- Ge₅Si₁₀C (P3m1): PET-OMAD-S (machine-learned potential) volume 19.6 Å^3/atom
- Co₃PdNi₄ (Cm): EAM (force field) Hill shear modulus 64.67 GPa, VRH Young's modulus 172.4 GPa, Voigt-Reuss-Hill Poisson ratio ν_VRH 0.333, longitudinal sound speed in the polycrystalline material 5.280 km s⁻¹, transverse elastic wave velocity in the polycrystal 2.640 km s⁻¹, Debye temperature from elastic constants 389.6 K
- α-tetrathiafulvalene (C₆H₄S₄): CAM-B3LYP computed band gap 5.17 eV
- C₁₄H₁₂N₂S₄ (P-1), at p = 2 GPa: rVV10 d_max from C to its first coordination shell 1.475 angstrom, ΔV/V -8.129 %
- C₄H₄O₂ (P2₁), (001)-plane biaxial strain: +2%: r²SCAN+D3(BJ) ΔE vs. the undeformed cell 0.364 meV/atom, average in-plane normal stress (+ tensile, − compressive) 0.279 GPa
- In₃PAs₂ (Immm): r²SCAN+D4 electronic density of states near the Fermi level (within about 0.2 eV) 0.517 states/eV per atom
- Sr₄Zr₃O₁₀ (I4/mmm): TASK median optical excitation energy 10.19 eV
- Sn3Si2 (R-3m), at 2 GPa: r2SCAN ΔV/V -3.189 %
- Ti₂Pt₂Se₅Te₃ (P3m1): rev-vdW-DF2 E_f -0.66 eV/atom
- Al₆N₅Sb (R3): r2SCAN electron band mass 0.24 m0
- CrGaF₆ (R-3): vdW-DF2 net magnetic moment μ 0.38 Bohr magnetons per atom
- CS₁₄ (R-3m), at p = 6 GPa: PBEsol+D3(BJ) minimum optical phonon frequency ω_min at the Γ point (imaginary modes negative) 35.92 cm-1